DFT results

compound; space group; method; volume [Å³ per atom]
Cd4HgTe5; I-4m2; DFT-PBEsol; 34.2